Within ωB97M-V//r²SCAN+rVV10, the ligand transfer F* + B(CH3)3 → CH3* + BF(CH3)2, which hands CH3 to a top Hf atom (originally bonded to 5 F and 1 O) on amorphous HfO2 with 6.7 F per nm² (1.19 nm² cell) (remark: not checked against measurements; one patch of a glass that a learned potential made; the surface is metastable, as it has a lower form) is found to have an adsorption energy before reaction (negative if bound) of -0.68 eV, a reaction energy (from the separated reactants to the separated products) of 0.66 eV, a reaction energy (from the separated reactants to the adsorbed products, before desorption) of 0.14 eV and a desorption energy of the gaseous product of 0.52 eV. Within r²SCAN+rVV10, the reaction H2O(g) + CH3* → OH* + CH4(g) (exchange with a surface group; the molecule's H atom bonds to the surface group's C atom, and the rest of the molecule stays on the surface) at a surface In atom on otherwise H-covered InN(0001) (H on three top atoms in four, a neighbouring In bears H, 1.30 nm² cell) (remark: not checked against measurements) is found to have an adsorption energy before reaction (negative if bound) of -1.14 eV, a reaction energy (from the separated reactants to the separated products) of -1.00 eV, a reaction energy (from the separated reactants to the adsorbed products, before desorption) of -0.97 eV and a desorption energy of the gaseous product of -0.03 eV.